Calculated properties

Be2RaN2 (I4/mcm) / r²SCAN / volume 14 Å³ per atom
PdMgCa (P-62m) / r²SCAN / volume 22 Å³ per atom